DFT results

PET-OMAD-S (machine-learned potential) predicts that SnSi7C8 [Pm] has an elastic Debye temperature of 922.3 K.

DFT (LDA) gives ordered Ga0.5Al0.5P [P3m1, no. 156] an elastic Debye temperature of 469.0 K.

DFT (PBE) predicts that bcc Fe [Im-3m] has an elastic Debye temperature of 471.9 K. When it is measured, the Debye temperature is 453 K (calorimetric, heat capacity Debye fit).

DFT (PBEsol) gives MgCd3Zn2S6 [P3m1, no. 156] an elastic Debye temperature of 263.4 K.